HfCrN [P4/nmm], (100) surface, 4.6 Å film by GGA-PBEsol (remark: doubtful) → theoretical band gap 0.0 eV
GaSn2Sb [I-42d, no. 122] by MS-B86bl → theoretical band gap 0.0 eV